Computed values

intermetallic NiAg$_{8}$ (space group I4/mmm, tetragonal) was studied in r²SCAN, where its E$_{f}$ equals 0.10 eV atom⁻¹.
Within HSE, MnSbO4 (space group P2/c) is found to have an E$_{f}$ of -1.59 eV atom⁻¹.
Within r²SCAN, ordered In$_{0.25}$Al$_{0.75}$Sb$_{0.25}$As$_{0.75}$ (space group P1, triclinic) is found to have an E$_{f}$ of -0.46 eV atom⁻¹.
Within GGA-PBEsol, intermetallic Fe$_{2}$RuCo$_{5}$Ni$_{2}$ (space group Cm, monoclinic) is found to have an E$_{f}$ of 0.07 eV atom⁻¹.
intermetallic MnCo$_{5}$Ga$_{6}$ (space group Immm, orthorhombic) was studied in r²SCAN, where its E$_{f}$ equals -0.17 eV atom⁻¹.
Sn3CuAg2 (space group R-3c) was studied in r2SCAN+SOC, where its E$_{f}$ equals 0.10 eV atom⁻¹.
Within HSE, intermetallic V$_{5}$Mo$_{2}$ (space group C2/m, monoclinic) (remark: doubtful: it includes the strain energy of another functional's geometry) is found to have an E$_{f}$ of -0.10 eV atom⁻¹.
ZrTiSiGe (space group Pm) was studied in PET-OMat-S (machine-learned potential), where its E$_{f}$ equals -0.74 eV atom⁻¹.
Within r²SCAN, barium iridium oxide (BaIrO$_{3}$) (space group P6$_{3}$mc, hexagonal) is found to have an E$_{f}$ of -1.82 eV atom⁻¹.
Within r²SCAN, scandium bismuth telluride (Sc$_{5}$Bi$_{4}$Te) (space group I4/m, tetragonal) is found to have an E$_{f}$ of -0.96 eV atom⁻¹.
TiNb$_{5}$C$_{2}$As$_{2}$ (space group Amm2, orthorhombic) was studied in r²SCAN, where its E$_{f}$ equals -0.79 eV atom⁻¹.
intermetallic Mg$_{2}$ScSn$_{3}$ (space group Cmmm, orthorhombic) was studied in GGA-PBEsol, where its E$_{f}$ equals -0.36 eV atom⁻¹.
Within HSE, intermetallic Cu$_{8}$GaAl$_{2}$ (space group P$\bar{1}$, triclinic) (remark: doubtful: it includes the strain energy of another functional's geometry) is found to have an E$_{f}$ of -0.15 eV atom⁻¹.
intermetallic V$_{3}$MoRu$_{12}$ (space group Imm2, orthorhombic) was studied in HSE (remark: doubtful: it includes the strain energy of another functional's geometry), where its E$_{f}$ equals -0.12 eV atom⁻¹.
Ni5O8 (space group C2/m) was studied in GGA-PBEsol (remark: not the ground state; doubtful), where its E$_{f}$ equals -0.80 eV atom⁻¹.
Ba$_{2}$CdTeO$_{6}$ (space group Fm$\bar{3}$m, cubic) was studied in HSE, where its E$_{f}$ equals -1.98 eV atom⁻¹.
ordered In$_{0.375}$Ga$_{0.625}$Se$_{0.5}$S$_{0.5}$ (space group Pm, monoclinic) was studied in PET-OMat-S+D3(BJ) (machine-learned potential), where its E$_{f}$ equals -0.59 eV atom⁻¹.
Within vdW-DF-C09, calcium iridium oxide (CaIrO$_{3}$) (space group Cmcm, orthorhombic) (remark: doubtful: it includes the strain energy of another functional's geometry) is found to have an E$_{f}$ of -2.10 eV atom⁻¹.
A freestanding sheet of ordered WSe$_{1.5}$Te$_{0.5}$ (space group P2/m, monoclinic) (1 layer) was studied in r2SCAN+D3(BJ)-ATM, where its E$_{f}$ equals -0.41 eV atom⁻¹.
Within r²SCAN, tantalum vanadium oxide (TaVO$_{5}$) (space group P$\bar{1}$, triclinic) is found to have an E$_{f}$ of -2.77 eV atom⁻¹.
Within GGA-PBEsol, Na$_{4}$NiPdCr$_{2}$F$_{14}$ (space group C2/m, monoclinic) is found to have an E$_{f}$ of -2.36 eV atom⁻¹.
Sn3Ge2Si7 (space group Cm) was studied in r²SCAN (remark: doubtful: it includes the strain energy of another functional's geometry), where its E$_{f}$ equals 0.11 eV atom⁻¹.
intermetallic ZrTi$_{2}$Fe$_{2}$Cu (space group I4mm, tetragonal) was studied in N12, where its E$_{f}$ equals -0.23 eV atom⁻¹.
A freestanding sheet of CuCN$_{2}$ (space group Cmcm, orthorhombic) (1 layer) was studied in PET-MAD-S 1.6 (machine-learned potential) (remark: doubtful: it includes the strain energy of another functional's geometry), where its E$_{f}$ equals 0.33 eV atom⁻¹.
A sheet of CuBi (space group Pmma) (1 layer) was studied in PET-MAD-S 1.6 (machine-learned potential) (remark: doubtful: it includes the strain energy of another functional's geometry), where its E$_{f}$ equals 0.10 eV atom⁻¹.
Experimentally, ZnTe (F-43m) has a formation enthalpy of -117.6 kJ/mol. Within BEEF-vdW, zinc telluride (ZnTe) (space group Pmmn, orthorhombic) is found to have an E$_{f}$ of -0.39 eV atom⁻¹.
InAlS$_{2}$Se (space group Cmc2$_{1}$, orthorhombic) was studied in PET-OMAD-S+D3(BJ) (machine-learned potential), where its E$_{f}$ equals -0.82 eV atom⁻¹.
Tl2ZrSe3 (space group P21/m) was studied in r²SCAN, where its E$_{f}$ equals -1.07 eV atom⁻¹.
Within WC, wurtz-stannite Ag$_{2}$HgGeS$_{4}$ (remark: doubtful: it includes the strain energy of another functional's geometry) is found to have an E$_{f}$ of -0.22 eV atom⁻¹.
Within LAK, ordered PbHf$_{2.5}$Zr$_{0.5}$O$_{7}$ (space group Pm, monoclinic) (remark: doubtful: it includes the strain energy of another functional's geometry) is found to have an E$_{f}$ of -3.46 eV atom⁻¹.
Within r²SCAN, ordered ZrIn$_{0.5}$Al$_{0.5}$ (space group Pmmm, orthorhombic) is found to have an E$_{f}$ of -0.44 eV atom⁻¹.
Hf$_{2}$Nb$_{2}$Ta$_{3}$TiC$_{8}$ (space group P1, triclinic) was studied in r²SCAN, where its E$_{f}$ equals -0.90 eV atom⁻¹.